Task: estimate the MACE-MPA-0 (machine-learned potential) result for rhombohedral NaAlTe2 (R-3m, #166).
Answer: formation energy per atom -0.63 eV per atom

Task: estimate the DFT (r2SCAN) result for B19′ TiPd.
Answer: formation energy per atom -0.56 eV per atom

Q: What does PET-OMat-S (machine-learned potential) give for rhombohedral MgSnSbBi (R3m, #160)?
A: The formation energy per atom is 0.01 eV per atom.

Task: estimate the DFT-PBEsol result for NiGaSn (F-43m).
Answer: formation energy per atom -0.30 eV per atom

Task: estimate the PBEsol+D3(BJ) result for rhombohedral BaSrSbCl (R3m, #160).
Answer: formation energy per atom -1.65 eV per atom

Task: estimate the PET-MAD-S 1.6 (machine-learned potential) result for Ti6TaSiC4 (P-6m2).
Answer: formation energy per atom -0.85 eV per atom

Q: What does DFT-PBEsol give for monoclinic Ta3NbAs2P2 (Cm, #8)?
A: The formation energy per atom is -0.85 eV per atom.

Q: What does rev-vdW-DF2 give for SrPbF6 (P312)?
A: The formation energy per atom is -2.71 eV per atom.

Task: estimate the DFT (LDA) result for rhombohedral Mg2PtGaO6 (R3, #146).
Answer: formation energy per atom -2.01 eV per atom

Task: estimate the DFT (r2SCAN) result for rhombohedral BaHfP2 (R-3m, #166).
Answer: formation energy per atom -1.32 eV per atom

Q: What does DFT (LDA) give for CuAlSiSe4 (I-4) (remark: doubtful: it includes the strain energy of another functional's geometry)?
A: The formation energy per atom is -0.51 eV per atom.

Task: estimate the DFT (r2SCAN) result for rhombohedral V2CoC (R3m, #160).
Answer: formation energy per atom -0.28 eV per atom